Crystal & Space group & Case & Method & Remark & Closest Br-Ni contact [Å] & Closest Br-Al contact [Å] & Distance from Br to the nearest ideal Ni lattice site (vacant) [Å] \\
\hline
Ni3Al & Pm-3m & Br migration by the interstitial mechanism, on the way Br takes a site of Ni and pushes that atom out, at the highest saddle for diffusion in three dimensions, Br next to 5 Ni and 2 Al, host Ni displaced off the lattice sites & r2SCAN & run without spin, though r2SCAN would give the crystal moments & 2.09 & 2.71 & 0.89 \\